MoRhP (Pnma), compare: mixture; GGA-PBEsol; PBEsol equilibrium volume: 13.33 Å^3/atom; formation energy calculated with the PBEsol functional: -0.697 eV atom⁻¹